GGA-PBEsol gives neutral Fe on the Ni site (next to 4 B, 1 Fe and 10 Ni) in monoclinic Ni3FeB2 [C2] (pure-element reservoirs, 36-atom supercell) an E_f of 0.24 eV. TM gives neutral C in an interstitial position in hexagonal Pd6TaHf [P6_3/mmc] (pure-element reservoirs, 32-atom supercell) (remark: doubtful: it includes the strain energy of another functional's geometry) an E_f of 1.95 eV. GGA-PBEsol predicts that neutral P on the N site (site 1 of 3) in rhombohedral B5N3P2 [R3m] (pure-element reservoirs, 40-atom supercell) has an E_f of 1.57 eV. rVV10 predicts that a neutral Ta self-interstitial in monoclinic Pt2SnTaSe8 [Pm] (pure-element reservoirs, 24-atom supercell) has an E_f of 0.45 eV. optB88-vdW gives neutral Al on the Ru site (14-fold site) in rhombohedral Al4PtRu3 [R-3m] (pure-element reservoirs, 32-atom supercell) (remark: doubtful: it includes the strain energy of another functional's geometry) an E_f of 0.91 eV. rVV10 gives a neutral Se vacancy (site 3 of 6) in monoclinic W3TaS2Se6 [Pm] (pure-element reservoirs, 24-atom supercell) an E_f of 2.39 eV. SevenNet-0 (machine-learned potential) gives a neutral Ti vacancy in monoclinic TiGe3O8 [P2/m] (pure-element reservoirs, 48-atom supercell) an E_f of 14.93 eV. r2SCAN+SOC predicts that a neutral La vacancy (next to 3 Au, 1 La and 12 Ni) in monoclinic AuNi8La3 [Cm] (pure-element reservoirs, 36-atom supercell) (remark: doubtful: it includes the strain energy of another functional's geometry) has an E_f of 1.28 eV.